Calculated properties

With r²SCAN, we obtain for the (001) surface of yttrium orthovanadate (YVO4) (Cmcm) (terminated by half a plane of Y, with O beneath, from the bulk band edges) an ionization energy of 6.19 eV.
With HSE, we obtain for the (010) surface of AsP4Y (P21/m) (terminated by half a plane of YAs, with P beneath, from the bulk band edges) an ionization energy of 5.36 eV.
With HSE, we obtain for the (101) surface of Bi4F2OSr8 (I4/mmm) (Sr-terminated, with Bi, Sr and F beneath, from the bulk band edges) an ionization energy of 2.92 eV.
With HSE, we obtain for the (010) surface of O16Sn7Ti (Immm) (terminated by 4 O, with TiSn7O8 beneath, from the bulk band edges) an ionization energy of 8.82 eV.
With HSE, we obtain for the (001) surface of Cd4Te3Se (Pmm2) (ending in half a plane of Cd over TeSe, from the bulk band edges) an ionization energy of 5.57 eV.
With HSE, we obtain for the (111) surface of Ca3MnN3 (Cmcm) (Ca-terminated, with Ca and N beneath, from the bulk band edges) an ionization energy of 3.71 eV.
With r²SCAN, we obtain for the (110) surface of BCu2GaSe4 (I-4) (Se-terminated, with CuGa beneath, from the bulk band edges) an ionization energy of 5.06 eV.
With r²SCAN, we obtain for the (100) surface of arsenopyrite (iron arsenic sulfide) (S-terminated, with Fe beneath, from the bulk band edges) an ionization energy of 5.72 eV.
With HSE, we obtain for the (0001) surface of AgO3Ru (R-3) (Ag-terminated, with 3 O beneath, from the bulk band edges) an ionization energy of 5.66 eV.
With r²SCAN+rVV10, we obtain for the (110) surface of ordered Mg0.25Hg0.5Cd0.25Te (I-42m) (MgCdTe2-terminated, with Hg2Te2 beneath, from the bulk band edges) an ionization energy of 5.32 eV.
Calculations on the (021) surface of monoclinic potassium chromium trifluoride (terminated by 2 F, with F beneath, from the bulk band edges) with HSE yield an ionization energy of 5.11 eV.
Calculations on the (010) surface of laffittite (AgAsHgS3) (S-terminated, with Hg beneath, from the bulk band edges) with r²SCAN yield an ionization energy of 6.12 eV.
With r²SCAN+U, we obtain for the (130) surface of MnO8Sb2Ti (Cmmm) (terminated by half a plane of Sb, with 2 O beneath, from the bulk band edges) an ionization energy of 5.22 eV.
Calculations on the (210) surface of celestine (strontium sulfate) (O-terminated, with O and SrSO2 beneath, from the bulk band edges) with r²SCAN yield an ionization energy of 8.12 eV.
With r²SCAN, we obtain for the (110) surface of Nd3RuO7 (Amm2) (ending in half a plane of O over O and O, from the bulk band edges) (remark: 4f levels left out) an ionization energy of 5.86 eV.
Calculations on the (001) surface of ScVPt2Sn2 (Pmn21) (ending in Pt over ScVSn2, from the bulk band edges) with HSE yield an ionization energy of 4.10 eV.
With r²SCAN+rVV10, we obtain for the (0001) surface of Bi2SnTe4 (R-3m) (Te-terminated, with Bi beneath, from the bulk band edges) an ionization energy of 5.03 eV.
Calculations on the (110) surface of DyPtSb (F-43m) (ending in DyPtSb over DyPtSb, from the bulk band edges) with HSE (remark: 4f levels left out) yield an ionization energy of 3.79 eV.
With r²SCAN, we obtain for the (0001) surface of Pr2O2Se (P-3m1) (ending in O over Pr, from the bulk band edges) (remark: 4f levels left out) an ionization energy of 4.67 eV.
Calculations on the (100) surface of Np(P2S6)2 (I41/a) (ending in PS over S, from the bulk band edges) with HSE yield an ionization energy of 7.07 eV.
Calculations on the (10-12) surface of silicon carbide (SiC) (P63mc) (C-terminated, with Si (out of SiC), C, C, half a plane of Si, Si (out of SiC), SiC (out of SiC2), C, C, 2 Si, Si (out of SiC), 2 C, C, Si, 2 Si (out of Si2C) and SiC beneath, from the bulk band edges) with HSE yield an ionization energy of 6.48 eV. As measured, SiC (phase not stated) has an ionisation energy of 6.5 eV (approximate value).
With r²SCAN, we obtain for the (011) surface of double perovskite IrLa2LiO6 (terminated by 2 Li, with O beneath, from the bulk band edges) an ionization energy of 3.15 eV.
Calculations on the (11-20) surface of rhombohedral LaGaO3 (R-3c) (ending in 2 O over O, from the bulk band edges) with r²SCAN yield an ionization energy of 6.69 eV.
With HSE, we obtain for the (110) surface of chalcopyrite copper indium sulfide (I-42d) (S-terminated, with CuIn beneath, from the bulk band edges) an ionization energy of 5.80 eV. In experiments on CuInS2 (I-42d), the ionisation energy is 5.05 eV.
With HSE, we obtain for the (10-1) surface of HfO6PtSr2 (P21/c) (terminated by 2 O, with O beneath, from the bulk band edges) an ionization energy of 6.21 eV.
Calculations on the (20-1) surface of BaCF (C2/m) (ending in F over C, from the bulk band edges) with HSE yield an ionization energy of 5.94 eV.
With HSE, we obtain for the (001) surface of IrK2Na2O4 (P21/c) (terminated by half a plane of K, with O, Na2O, KIrO, O, O, KIrO, Na2O, O and 2 K beneath, from the bulk band edges) an ionization energy of 3.31 eV.
With r²SCAN, we obtain for the (10-10) surface of BiNiO6Te (P-31c) (terminated by Ni (out of NiTe), with 2 O, 2 O, Te (out of NiTe) and Bi2O4 beneath, from the bulk band edges) an ionization energy of 6.55 eV.
Calculations on the (010) surface of rubidium tetrafluoroberyllate (Rb2BeF4) (Pnma) (F-terminated, with Rb2BeF2 beneath, from the bulk band edges) with r²SCAN yield an ionization energy of 8.09 eV.
With r²SCAN+rVV10, we obtain for the (101) surface of AgInSSe (I212121) (Se-terminated, with In beneath, from the bulk band edges) an ionization energy of 5.77 eV.
Calculations on the (101) surface of F5K2PdRb (P4/mbm) (F-terminated, with F, RbPd (out of RbPdF) and F beneath, from the bulk band edges) with HSE yield an ionization energy of 7.89 eV.
With r²SCAN+rVV10, we obtain for the (11-20) surface of cinnabar (HgS) (P3221) (ending in Hg over 2 S and 2 Hg, from the bulk band edges) an ionization energy of 5.96 eV. In the lab, HgS (phase not stated) shows an ionisation energy of 5.9 eV (photoelectric threshold).